Simulation summary

hexagonal SrMnGe3O9 (P-6c2) was studied in DFT-r2SCAN, where its maximum spin magnetic moment on a single atom equals 2.870 μ_B.